Computed values

compound & method & energy relative to the initial configuration [eV] \\
\hline
Si: silicon with 2 C and 2 O added, structure 6db4ac & PBEsol & -2.08 \\